Computed values

Compound  Functional  Remark  Reaction energy E<sub>rxn</sub>, non-interacting separate adsorbates [eV]
CH<sub>2</sub>C(O)CHCHC(CC)CC* + O* → CH<sub>2</sub>C(O)CHCC(CC)CC* + OH* on Ru(10-11)  r2SCAN+rVV10//rev-vdW-DF2  not checked against measurements  0.63
reaction Mo(C6H6)* → Mo(cyclo[CCHCHCHCHCH])* + H* on Mo(111)  optB88-vdW//rev-vdW-DF2  this method puts whole depositions too far uphill  -0.06